Formula	Space group	Theory	Result
InAl3BAs5	R3m	AM05	cell volume per atom 22.4 Å³/atom
Zr2Y2Se3S3	Pm, #6	DFT (r2SCAN)	Hill shear modulus 30.92 GPa; Hill Young's modulus E_H 73.35 GPa; ν_VRH 0.186; longitudinal wave speed c_L in a polycrystal 4.226 km s⁻¹; transverse elastic wave velocity in the polycrystal 2.625 km s⁻¹; Debye temperature from elastic wave velocities 292.1 K